Computed values

| Compound | Symmetry | Case | Method | Remark | Valence band maximum below the vacuum level [eV] |
|---|---|---|---|---|---|
| BiSbSe₃ | Pmn2₁, No. 31 | freestanding sheet, 3 monolayers | r²SCAN+D3(BJ) | doubtful | 5.1 |
| K₂CdGeSe₄ | I4̄2m, No. 121 | (0 0 1) slab, slab thickness = 10.2 Å | DFT-HSE06 | - | 5.7 |
| CoAsS | Pca21 | (010) surface, 16.5 Å film | PBEsol+U | - | 5.0 |
| scheelite LuPO₄ | - | (0 0 1) slab, slab thickness = 5.5 Å | DFT-HSE06 | - | 8.4 |
| Sn₃S₅Se | P31m, No. 157 | freestanding sheet, layer number N = 1 | r²SCAN+D3(BJ)-ATM+SOC | doubtful | 6.9 |
| NaCd₂InS₄ | I4̄2m, No. 121 | (1 0 0) slab, slab thickness = 9.0 Å | DFT-PBEsol | - | 5.7 |
| Cs₂S | Pnma, No. 62 | (1 1 0) slab, slab thickness = 13.5 Å | DFT-HSE06 | - | 3.1 |
| Sr₂AuSb | Fm3̄m, No. 225 | (1 1 0) slab, slab thickness = 13.7 Å | DFT-PBEsol | - | 3.2 |